Computed values

## orthorhombic AmPt in Cmcm
DFT-r2SCAN results
real part ε1 of the complex permittivity for 633 nm light: 4.0
imaginary part of the dielectric function at 633 nm: 17